According to LDA, ordered FeSn0.5Ge0.5 [P4/mmm] (remark: without LO-TO splitting) has a top zone-centre optical mode of 300 1/cm.
At the HSEsol+SOC level, Cs2ZnF4 [I4/mmm] (remark: without LO-TO splitting) shows a top zone-centre optical mode of 388 1/cm.
At the GGA-PBEsol level, W3MoSi2C6 [P3m1] (remark: without LO-TO splitting) shows a top zone-centre optical mode of 778 1/cm.
According to r²SCAN, SrPbSO6 [P312] (on the lattice of SrGeSO6) (remark: without LO-TO splitting) has a top zone-centre optical mode of 817 1/cm.
According to GGA-PBEsol, ZrCu5Sb [P4/mmm] (remark: without LO-TO splitting) has a top zone-centre optical mode of 227 1/cm.
At the BEEF-vdW level, FeCoAl2 [Fm-3m] (at 10 GPa) (remark: without LO-TO splitting) shows a top zone-centre optical mode of 389 1/cm.
At the GGA-PBEsol level, Ni2CuGa [I4/mmm] (remark: without LO-TO splitting) shows a top zone-centre optical mode of 277 1/cm.
At the r²SCAN level, Cs2K2ZnBi2 [R-3m] (remark: without LO-TO splitting) shows a top zone-centre optical mode of 249 1/cm.
At the GGA-PBEsol level, BaO3 [Aea2] (at 10 GPa) (remark: without LO-TO splitting) shows a top zone-centre optical mode of 953 1/cm.
At the r2SCAN+D3(BJ) level, C3FN [P21/m] (remark: without LO-TO splitting) shows a top zone-centre optical mode of 2419 1/cm.
According to PET-OMAD-S (machine-learned potential), K2AlH5 [P4/mmm] (remark: without LO-TO splitting) has a top zone-centre optical mode of 1479 1/cm.
According to MACE-MPA-0 (machine-learned potential), TiPtCuZn [I-4m2] (remark: without LO-TO splitting) has a top zone-centre optical mode of 223 1/cm.
At the MACE-MPA-0 (machine-learned potential) level, MgSbS [Pmn2_1] (remark: without LO-TO splitting) shows a top zone-centre optical mode of 296 1/cm.
According to GGA-PBEsol, Ti4RhPd [P4/mmm] (remark: without LO-TO splitting) has a top zone-centre optical mode of 324 1/cm.
At the r²SCAN level, CSi11 [Pmm2] (remark: without LO-TO splitting) shows a top zone-centre optical mode of 714 1/cm.
According to r²SCAN, TlIO3 [R3m] (remark: without LO-TO splitting) has a top zone-centre optical mode of 751 1/cm.